DFT results

| crystal | space group | case | functional | remark | result |
|---|---|---|---|---|---|
| Si3N4 | - | slab model of the (0001) surface, about 7 Å thick, with arsenic in place of the outermost nitrogen | LDA | - | electron affinity 4.4 eV |
| Sb6SSe4Te4 | Cm | sheet, 1 layer | r2SCAN+D3(BJ) | - | mean distance to the closest neighbouring atom 2.891 Å; thickness between the outermost atoms 7.091 Å; lattice constant a 7.128 Å; unit-cell edge length b 12.34 Å |
| ScYN2(110) | P4/mmm, no. 123 | film 11.8 angstroms in thickness | PBE | - | E_surf 0.9 J/m2 |
| Sb4SeS5 | P1, no. 1 | neutral Se on the Sb site (site 2 of 4), supercell of 30 atoms | PBE+D3(BJ) | doubtful: the moment doesn't fit the electron count, so bands are partly filled on this k-mesh | M_tot per cell 0.881 Bohr magnetons; highest spin magnetic moment among all atomic sites 0.178 Bohr magnetons |
| In3AlP2As2 | Cm | - | PET-OMAD-S (machine-learned potential) | - | mean atomic volume 25 Å³/atom |
| h-GaTe | - | nanosheet, 2-layer-thick film | PBE+D3(BJ) | - | mean distance to the closest neighbouring atom 2.564 Å; thickness between the outermost atoms 13.39 Å; mean layer spacing 8.366 Å |
| Al4AsP3 | P-43m | - | WC | - | CBM effective mass 0.30 m_0 |
| Al2Ga2ZnPt | R3m, no. 160 | - | SevenNet-l3i5 (machine-learned potential) | - | formation energy from the elements -0.4 eV per atom |